DFT results

Task: estimate the DFT-r2SCAN result for ZrW [Cmmm, #65].
Answer: electronic DOS in a window of about ±0.2 eV centered on the Fermi energy 1.165 states/eV per atom, Fermi-surface average of v$_F$ 5.264 10⁵ m/s, G$_{VRH}$ 47.58 GPa, VRH-averaged elastic modulus E 130.8 GPa, Poisson's ratio (Voigt–Reuss–Hill average) 0.375 and aggregate compressional wave velocity V$_P$ 4.379 km s⁻¹